{"formula": "Sr3Bi2Se6", "sg": "R-3m, rhombohedral", "xc": "r2SCAN meta-GGA", "shear modulus [GPa]": 19, "Young's modulus [GPa]": 47}
{"formula": "RhCu2", "sg": "P-3m1, trigonal", "xc": "r2SCAN meta-GGA", "shear modulus [GPa]": 81, "Young's modulus [GPa]": 213}
{"formula": "marcasite-type RuSb2", "sg": "Pnnm", "xc": "r2SCAN+rVV10", "shear modulus [GPa]": 90.4, "Young's modulus [GPa]": 220}
{"formula": "LuCo3NiB", "sg": "P6/mmm", "xc": "r2SCAN+rVV10", "shear modulus [GPa]": 78, "Young's modulus [GPa]": 204}